Simulation summary

Crystal; Space group; Functional; Remark; Result
ZnGaSnBi3; Imm2, #44; PET-OMAD-S (machine-learned potential); without LO-TO splitting; top optical phonon 172 cm⁻¹
CsSmO2; R-3m, #166; MACE-MPA-0 (machine-learned potential); -; bulk modulus 68 GPa
In2AlSb3; Cmcm, #63; DFT-PBEsol; -; volume 25.5 Å³ per atom
Ni2Ru2Al5Si3; Fmm2, #42; DFT-PBEsol; -; density of states within about 0.4 eV of the Fermi level 0.431 states/eV per atom